Within r²SCAN, AlLa in Pm-3m is found to have a density of states N(E) averaged over approximately EF ± 0.2 eV of 0.297 states/eV per atom, a mean Fermi speed of 5.382 10⁵ m/s, an isotropic shear modulus μ (Hill approximation) of 32.05 GPa, a Young's modulus (Voigt–Reuss–Hill average) of 79.62 GPa, a C11 of 71.53 GPa and a C12 of 41.43 GPa.
Within WC, AlGeNi in F-43m (+2.4% uniaxial strain along [110], other dimensions held) is found to have a density of states N(E) averaged over approximately EF ± 0.2 eV of 0.351 states/eV per atom and a mean Fermi speed of 8.641 10⁵ m/s.